Computed values

Compound & Space group & Case & Theory & Remark & Surface energy [J/m²] \\
\hline
Sr$_2$Fe$_4$GeAs$_3$ & #31 & (121)-oriented surface & r2SCAN meta-GGA & - & 0.8 \\
copper(I) iodide & #63 & (130)-oriented surface & r2SCAN+rVV10 & - & 0.1 \\
ordered Mg$_{0.5}$Zn$_{0.5}$Ta$_2$O$_6$ & #65 & (110)-oriented surface & r2SCAN meta-GGA & - & 1.2 \\
Th$_2$CAs & #122 & (100)-oriented surface & r2SCAN+rVV10 & - & 1.5 \\
Ti$_9$Mo$_6$N$_{14}$ & #193 & (10$\bar{1}$2)-oriented surface & r2SCAN meta-GGA & - & 2.2 \\
arsenic pentasulfide & #43 & (331)-oriented surface & r2SCAN+rVV10 & perhaps lowered by a distortion & 0.3 \\
Zr$_{11}$NbSn$_6$ & #162 & (10$\bar{1}$0)-oriented surface & r2SCAN meta-GGA & - & 1.3 \\
La$_3$InN$_2$ & #194 & (11$\bar{2}$1)-oriented surface & r2SCAN meta-GGA & - & 0.7 \\
ordered Hf$_2$IrPdSnSb$_{0.5}$As$_{0.5}$ & #160 & (10$\bar{1}$1)-oriented surface & r2SCAN meta-GGA & may be polar & 1.9 \\
KLa2CuMo4O16 & P1 & (100) surface & r2SCAN meta-GGA & - & 0.5 \\
Y$_{17}$Fe$_6$SbO$_{36}$ & #1 & (010)-oriented surface & r2SCAN meta-GGA & - & 1.0 \\
thulium oxyselenide & #164 & (01$\bar{1}$1)-oriented surface & r2SCAN meta-GGA & - & 0.8 \\
Mn$_{13}$Si$_2$I$_{24}$ & #147 & (11$\bar{2}$1)-oriented surface & r2SCAN+U+rVV10 & - & 0.2 \\
La$_3$Si$_2$O & #15 & (110)-oriented surface & r2SCAN meta-GGA & - & 0.8 \\
ordered RuGa$_{0.5}$Al$_{0.5}$ & #225 & (311)-oriented surface & r2SCAN meta-GGA & - & 2.5 \\
BaCa$_7$Mn$_{15}$BeP$_{16}$ & #8 & (20$\bar{1}$)-oriented surface & r2SCAN meta-GGA & - & 0.7 \\
Cu$_3$Ta$_2$O$_8$ & #2 & (010)-oriented surface & r2SCAN+U+rVV10 & may be polar & 1.4 \\
FeCoSi$_2$ & #4 & (021)-oriented surface & r2SCAN meta-GGA & - & 2.2 \\
AgV$_2$F$_7$ & #2 & (10$\bar{1}$)-oriented surface & r2SCAN meta-GGA & - & 0.7 \\
LiMgZn$_{12}$AlGeF$_{32}$ & #1 & (10$\bar{1}$)-oriented surface & r2SCAN+rVV10 & - & 0.6 \\
rock-salt SnSe & Fm-3m & (311) surface & r2SCAN+rVV10 & - & 0.3 \\
CaLaO$_2$ & #166 & (10$\bar{1}$7)-oriented surface & r2SCAN meta-GGA & - & 0.8 \\
Ru2VGe & Fm-3m & (331) surface & r2SCAN+rVV10 & - & 2.4 \\
BeZnSn$_2$As$_4$ & #82 & (110)-oriented surface & r2SCAN meta-GGA & - & 0.7 \\
copper germanium telluride & #9 & (001)-oriented surface & r2SCAN+rVV10 & - & 0.4 \\
(C$_{16}$H$_{17}$ONTe)(C$_{16}$H$_{17}$O$_2$N) & #1 & ($\bar{1}$11)-oriented surface & r2SCAN+D4 & - & 0.1 \\
RaNbO3 & Pm-3m & (111) surface & r2SCAN+rVV10 & - & 1.7 \\
Ni5CuGe2 & I4/mmm & (101) surface, no spin & r2SCAN meta-GGA & - & 1.6 \\
Cs$_3$RbPtTe & #31 & (012)-oriented surface & r2SCAN+rVV10 & - & 0.3 \\
Cs$_6$PtGa$_4$S$_{10}$ & #12 & (001)-oriented surface & r2SCAN meta-GGA & - & 0.1 \\
C15 Laves phase BaPd$_2$ & #227 & (311)-oriented surface & r2SCAN meta-GGA & - & 0.9 \\
Ba$_{24}$IrSb$_7$(BO$_3$)$_8$ & #164 & (01$\bar{1}$1)-oriented surface & r2SCAN meta-GGA & may be polar & 0.7 \\